stishovite (silicon(IV) oxide) (P42/mnm) by r²SCAN → energy relative to the C2 phase 92.45 meV atom⁻¹
Hf1 Ti1 (R-3m) by TPSS (remark: doubtful: it includes the strain energy of another functional's geometry) → energy relative to the C2 phase 90.72 meV atom⁻¹